First-principles data

Na<sub>3</sub>Cd<sub>2</sub>In<sub>9</sub> [Immm]
functional: a search for other structures (r2SCAN+rVV10, from learned potentials' guesses)
relative energy of the lowest competing CSP structure (this crystal = 0): 13 meV/atom

La(IO<sub>3</sub>)<sub>3</sub> [Cc]
functional: r2SCAN
B<sub>0</sub>: 41 GPa

ZrMo<sub>2</sub>O<sub>8</sub> [Pmn2<sub>1</sub>]
functional: r2SCANh
calculated energy band gap: 4.50 eV

Mg<sub>2</sub>RhGe [P6<sub>3</sub>/mmc]
functional: G0W0 from r2SCAN
hot-electron lifetime at 2 eV (G0W0): 10.41 fs
G0W0 electron inelastic mean free path at 2 eV: 6.5 nm
G0W0 electron inelastic mean free path at 5 eV: 1.9 nm
G0W0 quasiparticle lifetime of holes 2 eV below the Fermi level: 7.4 fs
hot-hole inelastic mean free path λ<sub>h</sub> at 2 eV from one-shot GW: 1.9 nm